monoclinic ordered Ga0.25Al0.75N (#12) (+2% biaxial strain parallel to (001), zero out-of-plane strain) was studied in DFT-PBEsol, where its mean nearest-neighbour (NN) spacing equals 1.927 angstrom, its minimum first-shell distance around Ga equals 1.946 angstrom and its longest Ga–X distance (X = first-shell neighbor) equals 1.947 angstrom.

Ag2Mg2CS (P4mm) (on the lattice of Na2Mg2CS) was studied in DFT-PBEsol, where its mean nearest-neighbour (NN) spacing equals 2.237 angstrom and its mean first-shell distance ⟨R⟩ for the Ag site equals 3.017 angstrom.

rhombohedral InGa2AlSb4 (#160) (+2% biaxial strain parallel to (11-20), zero out-of-plane strain) was studied in DFT-PBE, where its mean nearest-neighbour (NN) spacing equals 2.753 angstrom, its minimum first-shell distance around Al equals 2.744 angstrom and its longest Al–X distance (X = first-shell neighbor) equals 2.769 angstrom.

A two-dimensional structure of ordered W0.25Mo0.75S3 was studied in DFT-PBEsol, where its mean nearest-neighbour (NN) spacing equals 2.243 angstrom, its vertical height h between the lowest and highest atoms equals 7.363 angstrom, its cell parameter a equals 4.464 angstrom, its lattice constant b equals 9.224 angstrom and its mean first-shell distance ⟨R⟩ for the S site equals 2.325 angstrom.

Within rev-vdW-DF2, trigonal Ge2Ti2Te5 (#164) (under uniaxial strain of +3% in the [11-20] direction, other dimensions fixed) is found to have a mean nearest-neighbour (NN) spacing of 2.823 angstrom, a minimum first-shell distance around Ge of 2.920 angstrom and a longest Ge–X distance (X = first-shell neighbor) of 3.292 angstrom.

Within DFT-PBE, orthorhombic ordered Cd0.25Zn0.75Te (#38) (under uniaxial strain of +2.4% in the [001] direction, other dimensions fixed) is found to have a mean nearest-neighbour (NN) spacing of 2.714 angstrom, a minimum first-shell distance around Zn of 2.676 angstrom and a longest Zn–X distance (X = first-shell neighbor) of 2.737 angstrom.

A two-dimensional structure of VSSe was studied in DFT-PBE, where its mean nearest-neighbour (NN) spacing equals 2.402 angstrom, its vertical height h between the lowest and highest atoms equals 3.251 angstrom, its cell parameter a equals 3.262 angstrom, its lattice constant b equals 5.670 angstrom and its mean bond length between the V site and its 6 nearest neighbours equals 2.426 angstrom.

A two-dimensional structure of BiSbTe3 (in-plane uniaxial ε = +1.5%, ⊥ shortest lattice translation, other dimensions kept constant) was studied in DFT-PBEsol, where its mean nearest-neighbour (NN) spacing equals 3.024 angstrom, its vertical height h between the lowest and highest atoms equals 7.397 angstrom, its minimum first-shell distance around Te equals 2.963 angstrom and its longest Te–X distance (X = first-shell neighbor) equals 3.206 angstrom.